Calculated properties

At the HISS level, one F atom replacing one O atom in a-InGaZnO4 cooled at a rate of 270 K ps⁻¹ (remark: a learned potential made the glass; not checked against measurements; a lower hop is often missed; one hop doesn't show how mobile it is) shows a site-to-site σ of the lowest single-hop barrier, F moving in charge state +1 of 0.65 eV.